| formula | space group | system | method | result |
|---|---|---|---|---|
| Cs3GaWO6 | P1 | no spin | r2SCAN | volume 24.3 Å³/atom |
| orthorhombic hafnium zirconium antimonide HfZr2Sb3 | Cmcm | - | r2SCAN | energy of formation -0.76 eV/atom |
| tetragonal intermetallic RhIrAl2 | P4/mmm | - | r2SCAN | lowest plasma frequency of any direction 4.48 eV; highest plasma frequency of any direction 4.57 eV; root-mean-square Fermi velocity 6.29 10⁵ m/s; resistivity times mean free path 19.8 10⁻¹⁶ Ω m²; resistivity times mean free path, along the best axis 19.5 10⁻¹⁶ Ω m²; resistivity times mean free path, along the worst axis 20.4 10⁻¹⁶ Ω m² |
| cubic rubidium magnesium indium chloride RbMg2InCl6 | Fm-3m | - | the Bethe-Salpeter equation (on r²SCAN's bands) | total oscillator strength of the first bright exciton 11.94 per nm³; splitting between the lowest singlet and triplet excitons 1141.2 meV; best-polarised oscillator strength of the first bright exciton 11.9 per nm³; binding energy of the lowest singlet exciton by the Bethe-Salpeter equation 0.701 eV; height of the first bright exciton above the lowest singlet 0.000 meV |